{"formula": "TiGeO4", "sg": "Pnc2", "case": "titanium-site aluminum (AlTi), substituted fraction x = 1/4", "xc": "GGA-PBE", "substitution energy [eV]": 2.57}
{"formula": "ZrS3 (zirconium trisulphide)", "case": "sheet", "xc": "r2SCAN+D3(BJ)-ATM", "electron affinity [eV]": 4.79}
{"formula": "Hf2Se3S", "sg": "Cm", "xc": "PBE+D3(BJ)", "mean distance from S to its 3 nearest neighbours [Å]": 2.541, "mean distance from Se to its 3 nearest neighbours [Å]": 2.669}
{"formula": "Mg2Zn3S5", "sg": "R3m", "case": "In substituting for Mg (site 2 of 2), 1 in 8", "xc": "SevenNet-0 (machine-learned potential)", "substitution energy [eV]": 1.87}